According to PET-MAD-S 1.6 (machine-learned potential), AlB2N3 in Cmcm (remark: doubtful: it includes the strain energy of another functional's geometry) has a formation energy of -1.11 eV atom⁻¹.
According to PBE, Zn2CdHgO4 in #156 has a formation energy of -0.96 eV atom⁻¹.
According to r2SCAN, B3N2P in Imm2 (remark: doubtful: it includes the strain energy of another functional's geometry) has a formation energy of -0.59 eV atom⁻¹.
According to PBE+U, Mn3Rb2CsF9 in #194 has a formation energy of -3.01 eV atom⁻¹.
According to r2SCAN, Mg2ZnO3 in P-6m2 has a formation energy of -2.52 eV atom⁻¹.
According to PET-OMat-S (machine-learned potential), Ni4NbGe3 in Pm has a formation energy of -0.23 eV atom⁻¹.
According to SevenNet-0 (machine-learned potential), HgZnF4 in I41/amd has a formation energy of -1.73 eV atom⁻¹.
According to optB86b-vdW, TaTi2HfSi4 in #47 (remark: doubtful: it includes the strain energy of another functional's geometry) has a formation energy of -0.43 eV atom⁻¹.
At the PET-OMAD-S (machine-learned potential) level, SiSI2 in #12 (remark: doubtful: it includes the strain energy of another functional's geometry) shows a formation energy of -0.08 eV atom⁻¹.
According to PBE+D3(BJ), HgCdSe2 in #123 (started as P4/mmm) (remark: doubtful: it includes the strain energy of another functional's geometry) has a formation energy of -0.29 eV atom⁻¹.
According to r²SCAN+rVV10, EuBaSi4 in #164 has a formation energy of -0.51 eV atom⁻¹.
According to MACE-MPA-0 (machine-learned potential), zinc silicon arsenide in #123 (remark: doubtful: it relaxed to a cell whose proportions differ from the given one's by over 8%) has a formation energy of 0.37 eV atom⁻¹. As measured, ZnSiAs2 (I-42d) has a formation enthalpy of -92.9 kJ/mol.